Computed values

otherwise H-terminated Ge(110), band of the Ge-H stretch of GeH bonded to three Ge (2 modes per cell) at the reacting site after the step B2H6(g) → BH3* + BH3(g) (at two bonded surface atoms (bare Ge and bare Ge)), cell area 1.4 nm²
functional: r²SCAN+rVV10
remark: not checked against measurements; the product may have lower forms
infrared intensity (per cell, field normal to the surface): 23 km/mol

Si(100)-(2×1):H,OH (one of each per dimer, OH at the same end of every dimer in a row), band of the O-H stretch of OH bonded to Si (one mode per cell) at the reacting site after the step O-H* + O-MoO2Cl* → (O)2MoO2* + HCl (earlier: MoO2Cl2 binds at O-H and loses Cl as HCl), cell area 1.2 nm²
functional: r²SCAN+rVV10
remark: not checked against measurements; the product may have lower forms
infrared intensity (per cell, field normal to the surface): 27 km/mol

β-Si3N4(10-10) with 4.5 NH2 and 4.5 NH per nm², band of the wag of NH2 bonded to Hf and Si (mixed with the symmetric N-C stretch of CH3 bonded to N; one mode per cell) at the reacting site after the step N-H* + Hf(NMe2)4 → N-Hf(NMe2)3* + HNMe2, 1.3 nm² cell
functional: PBEsol
remark: not checked against measurements; the product may have lower forms; rough, from few k-points
infrared intensity (per cell, summed over both in-plane directions): 160 km/mol

hydroxylated hexagonal La2O3(0001), with 10.0 OH per nm², band of the O-H stretch of weakly hydrogen-bonded OH bonded to three La (the lower in wavenumber of 2 such; one mode per cell) at the reacting site before the step O-H* + HfCl4 → O-HfCl3* + HCl, 1.2 nm² cell
functional: r²SCAN+rVV10
remark: not checked against measurements; one of several forms of this termination
infrared intensity (per cell, field normal to the surface): 6.2 km/mol

bare molybdenum (110) substrate, band of the bend of CH bonded to two C and two Mo (mixed with the skeletal bend at CH bonded to two C and two Mo; bend of CH bonded to two C and Mo; the 5th highest in wavenumber of 5 such; one mode per cell) at the reacting site after the step C5H5* → C5H4* + H* (earlier: Cp is adsorbed alone), cell area 1.1 nm²
functional: r²SCAN+rVV10
remark: not checked against measurements; the product may have lower forms
infrared intensity (per cell, field normal to the surface): 3.2 km/mol

hydroxylated monoclinic HfO2(-111), with 2.3 terminal OH and 2.3 bridging OH per nm², band of the rock of CH3 bonded to In (the higher in wavenumber of 2 such; 2 modes per cell) at the reacting site after the step O-H* + InMe3 → O-InMe2* + CH4, 1.3 nm² cell
functional: PBEsol
remark: not checked against measurements; another conformer than in r2SCAN+rVV10; noisy force constants; the product may have lower forms
infrared intensity (per cell, field normal to the surface): 38 km/mol

(101)-oriented alpha-cristobalite SiO2 with 4.9 Q3 Si-OH surface sites per nm², band of the bend of CH bonded to two C and Hf (mixed with the C-C stretch of CH bonded to two C and Hf; the 4th highest in wavenumber of 6 such; 2 modes per cell) at the reacting site before the step O-Hf(C5H5)(NMe2)(OH)* + H2O → O-Hf(C5H5)(OH)2* + HNMe2 (earlier: HfCp(NMe2)3 binds at O-H and loses NMe2 as HNMe2, then H2O replaces the grafted group's NMe2 with OH, releasing HNMe2), cell area 1.6 nm²
functional: PBEsol
remark: not checked against measurements
infrared intensity (per cell, field normal to the surface): 8.7 km/mol

bare α-Al2O3(0001) slab, band of the rock of CH3 bonded to Si (mixed with the antisymmetric Si-C stretch of CH3 bonded to Si; the 3rd highest in wavenumber of 4 such; one mode per cell) at the reacting site after the step SiMe3Cl → SiMe3* + Cl*, cell area 1.4 nm²
functional: rev-vdW-DF2
remark: not checked against measurements; other bonds also changed, which the equation doesn't show; the product may have lower forms
infrared intensity (per cell, field normal to the surface): 68 km/mol